Calculated properties

Crystal  Symmetry  System  Method  Remark  Result  experiment
Pu2C3-type Y2C3  -  -  r2SCAN+rVV10  -  enthalpy of formation -0.43 eV per atom  -
(112) NiZn3 surface  I4/mmm, tetragonal  slab: large  DFT (r2SCAN)  -  E_ads(O) from r2SCAN 0.20 eV  -
Li3B3Te2O12  Ia-3d, cubic  -  DFT (r2SCAN)  -  ε_∞ (r2SCAN) 3.54  -
V14N15  R-3m, rhombohedral  -  DFT (r2SCAN)  -  shear modulus 261 GPa; modulus of elasticity 627 GPa  -
Cs2LiMgAsSe  C2/m  (001) surface  r2SCAN+rVV10  -  depth of the valence band maximum below the vacuum level in semilocal DFT 1.63 eV; semi-local DFT electron affinity (EA) -0.17 eV  -
(010) Li10Lu10O19 surface  P2, monoclinic  -  DFT (r2SCAN)  -  surface energy 0.78 J m⁻²  -
NaTaN2  Fd-3m, cubic  -  DFT (r2SCAN)  -  volume per atom 11.4 Å^3/atom  -
NiAlCrO4  Imma, orthorhombic  -  r2SCAN+U  -  theoretical smallest direct gap 2.43 eV  -
Ba3Sr2Sn4O13  P4/mmm, tetragonal  -  hybrid DFT (HSE06)  -  theoretical bandgap energy 2.90 eV  -
KLaO  P4/nmm, tetragonal  -  DFT (r2SCAN)  -  ρ_calc 2.62 g/cm^3; energy above the convex hull of competing phases 45 meV/atom; energy of cohesion 4.54 eV per atom; DOS at the Fermi level 0.34 per eV per atom  -
Bi2RhIrSe2  P21, monoclinic  -  r2SCAN+rVV10  -  volume per atom 21.0 Å^3/atom  -
Al4Ge3SiTe4  R-3m, rhombohedral  -  hybrid DFT (HSE06)  -  theoretical smallest direct gap 1.25 eV; theoretical electronic band gap E_g with SOC included 1.19 eV  -
ZrGe2O6  P-31m, trigonal  -  DFT (r2SCAN)  -  total magnetic moment per atom 0.00 Bohr magnetons per atom  -
MgBe4O5  I-4, tetragonal  -  r2SCAN+rVV10  -  theoretical bandgap energy 7.05 eV  -
NbCoSn  F-43m, cubic  H interstitial defect  DFT (r2SCAN)  in a cell of 12 atoms, may include the filling of a band  binding energy of a single interstitial H atom -1.03 eV  -
ramsdellite MnO2  Pnma, orthorhombic  -  r2SCAN+U  -  enthalpy of formation -1.83 eV per atom  formation enthalpy = -520.1 kJ/mol (orthorhombic, 298 K)
HgSc2F6  Fd-3m  -  r2SCAN+rVV10  -  ρ_calc 4.22 g/cm^3; energy of cohesion 5.35 eV per atom  -
HgBe3Te4  P63mc, hexagonal  H interstitial defect  r2SCAN+rVV10, against HSE06's band edges  -  donor level below the CBM 1.29 eV; acceptor CTL w.r.t. VBM 0.45 eV; distance of the deepest charge transition level from the closer band edge 0.45 eV; E_f(H_i⁺, E_F = E_VBM) 1.53 eV  -
Mg2InTaO6  R3  elements: metals  DFT (r2SCAN)  -  lowest energy change on exchanging the positions of two dissimilar atoms 0.41 eV  -
CoRu3Si4  Im-3m, cubic  -  DFT (r2SCAN)  -  ρ_calc 8.16 g/cm^3; energy above the convex hull of competing phases 109 meV/atom; energy of cohesion 5.79 eV per atom; DOS at the Fermi level 0.29 per eV per atom  -
pyrite-type MgSe2  -  -  G₀W₀@r2SCAN (with r2SCAN's spin-orbit coupling added)  -  theoretical min. direct gap (G0W0, incl. SOC) 3.42 eV; theoretical difference between the direct and fundamental band gaps (G0W0+SOC) 0.19 eV  -
In8Ge6O21(BO3)(PO4)  P1, triclinic  (-111) surface plane  DFT (r2SCAN)  -  surface energy 1.09 J m⁻²  -
TiO2  C2/m, monoclinic  -  r2SCAN+U  -  enthalpy of formation -3.26 eV per atom  TiO2 (phase not stated): formation enthalpy = -909 kJ/mol (298 K)
BaAg2Al3  P6/mmm  (11-20) surface  DFT (r2SCAN)  -  work function Φ 3.63 eV  -